First-principles data

[DFT (r2SCAN)] Mg2GeO4 (space group C2/m), (11-1)-oriented surface: surface energy σ = 0.73 J m⁻²
[G0W0 from r2SCAN] Cs2HgAsBr6 (space group Fm-3m): band narrowing at E_F from r2SCAN to G0W0 = -3 %, occupied band width W_occ (G0W0 starting from r²SCAN) = 7.37 eV, G_0W_0(r²SCAN) QP spectral weight Z at the Fermi energy = 0.684
[DFT (r2SCAN)] FeNiAl5 (space group Cmcm), (001)-oriented surface, no spin: surface energy σ = 1.62 J m⁻²
[r2SCAN+U] CaSc2O4 (space group Fd-3m): bulk modulus B = 145 GPa
[DFT (r2SCAN)] Ti5O (space group C2/c), (11-2)-oriented surface: surface energy σ = 2.24 J m⁻²
[DFT (r2SCAN)] chalcopyrite CdSiAs2: max. principal κ_L (300 K, BTE, r2SCAN) = 7.91 W m-1 K-1, r2SCAN gain in phonon thermal conductivity at room temperature with all elements monoisotopic = 1.5 %
[r2SCAN+rVV10] Y2Bi2O (space group C2/m): bulk modulus B = 58 GPa
[DFT (PBEsol)] VPd6Al (space group P4/mmm), (112)-oriented surface: surface energy σ = 1.84 J m⁻²
[r2SCAN+U with independent particles and r2SCAN+U's gap] rhombohedral BiFeO3, gap: own, wavelength: 193, thickness: 500: spread in the absorption edge across light polarizations = 0.01 eV, absorption coefficient at 193 nm = 119.12 per μm, photovoltaic efficiency limit for an absorber thickness of 500 nm = 8.1 %, ion-clamped dielectric constant within the independent-particle approximation (IPA) = 6.76
[r2SCAN+D4] GeAs4Se4 (space group P-3m1): mass density = 5.56 g/cm^3, decomposition energy (negative if stable) = 78 meV/atom, N(E_F) = 0.01 per eV per atom
[DFT (r2SCAN)] CaRh3C (space group Pm-3m), (211) surface: surface energy σ = 1.90 J m⁻²
[DFT (r2SCAN)] MnCo2Ga3 (space group P4/mmm): intermediate-to-maximum principal plasma frequency ratio = 1, solar absorptance α_s (flat surface) = 46 %, light transmittance τ_v of a layer of thickness 200 nm under daylight illumination = 0.00 %, plasmonic quality factor −ε_1/ε_2 at 555 nm = 0.00, reflectance (555 nm) = 47 %, reflectance contrast between polarisations at 555 nm = 0 points
[DFT (r2SCAN)] NaMn3S6 (space group P-3m1), (0001)-oriented surface: surface energy σ = 0.05 J m⁻²
[Boltzmann transport at a constant relaxation time (r2SCAN's bands fitted to HSE06's, with spin-orbit coupling)] CdP2 (space group P63/mmc): p-type Fermi surface complexity factor N_v*K* (10²¹ cm⁻³, 600 K) = 8.0
[DFT (r2SCAN)] ordered ZnSe0.5S0.5 (space group P-4m2): phononic thermal conductivity κ_ph parallel to the crystallographic a axis at room temperature from the BTE at the r2SCAN level = 20.03 W m-1 K-1, component of the lattice thermal conductivity tensor along b at room temperature (DFT-r2SCAN, BTE) = 20.03 W m-1 K-1, κ_L along c at room temperature (r2SCAN-BTE) = 17.57 W m-1 K-1, cutoff MFP giving half of the total lattice thermal conductivity at room temperature by the BTE with the r2SCAN meta-GGA = 291.5 nm, isotope-pure κ_ph at room temperature, averaged over directions (BTE, r2SCAN) = 20.20 W m-1 K-1, four-phonon scattering fraction for heat-carrying modes at room temperature from the Boltzmann transport equation with r2SCAN = 13.8 %
[r2SCAN+rVV10] ordered Mg0.25Zn0.75O (space group Pmn21), temperature: 300: max. principal κ_L (300 K, BTE, r2SCAN) = 30.29 W m-1 K-1, isotope-pure κ_ph at room temperature, averaged over directions (BTE, r2SCAN) = 28.76 W m-1 K-1, four-phonon scattering fraction for heat-carrying modes at room temperature from the Boltzmann transport equation with r2SCAN = 9.0 %, cutoff MFP giving half of the total lattice thermal conductivity at room temperature by the BTE with the r2SCAN meta-GGA = 122.1 nm, phononic thermal conductivity κ_ph parallel to the crystallographic a axis at room temperature from the BTE at the r2SCAN level = 24.86 W m-1 K-1, component of the lattice thermal conductivity tensor along b at room temperature (DFT-r2SCAN, BTE) = 24.95 W m-1 K-1
[DFT (r2SCAN)] Zr4Ga2S (space group Pbam): mass density = 6.13 g/cm^3, decomposition energy (negative if stable) = 233 meV/atom, cohesion energy = 5.23 eV/atom, N(E_F) = 0.72 per eV per atom
[HSE06 with independent particles, at 589 nm] Ca3Ti2O7 (space group Cmcm), wavelength: 589: n at 589 nm (HSE06, for ħω < direct E_g) = 2.11, birefringence Δn at 589 nm from the HSE06 band structure (for a photon energy below the direct gap) = 0.052
[DFT (r2SCAN)] ScRhGe (space group Pnma), (101)-oriented surface: surface energy σ = 1.48 J m⁻²
[hybrid DFT (HSE06)] SrBe3O4 (space group P-62c): calculated min. direct gap = 5.73 eV
[r2SCAN+DMFT at 600 K with a fixed double counting, paramagnetic, with an assumed rate for phonons] tetragonal Fe3B (space group I-4), double counting: fixed, bands: r2scan, kelvin: 600: ρ_DMFT(600 K) = 85 micro-ohm cm
[r2SCAN+U] GeV2O6 (space group P-1): shear modulus = 69 GPa, elastic modulus (E) = 181 GPa
[Boltzmann equation in r2SCAN] ordered Mg0.5Hg0.5Te (space group I-42d), temperature: 300: r2SCAN BTE lattice thermal conductivity at room temperature, averaged over x, y and z = 0.79 W m-1 K-1, lattice thermal conductivity along the least conductive direction at room temperature (BTE, r2SCAN) = 0.79 W m-1 K-1, ratio of largest to smallest principal lattice thermal conductivity at room temperature from the phonon Boltzmann equation at the r²SCAN level = 1.01, mean relative phonon linewidth at room temperature (r2SCAN) = 4.4 %, off-diagonal share of κ_lat at room temperature with the r2SCAN meta-GGA = 10.43 %
[rev-vdW-DF2] Ga5As3Te3 (space group Cm): heat of formation = -0.29 eV/atom